We ran DFT (r2SCAN) on neutral C in an interstitial position in Ca2PtNi3 in #166 (24-atom cell) and found that its electronic DOS in a window of about ±0.4 eV centered on the Fermi energy is 0.649 states/eV per atom.